optB88-vdW run on Ca₂BiSbSe₄F₂ (space group No. 74) (remark: doubtful: it includes the strain energy of another functional's geometry) finished: mixing energy relative to CaBiSe₂F and CaSbSe₂F in the P4/nmm structure = 1.459 meV per atom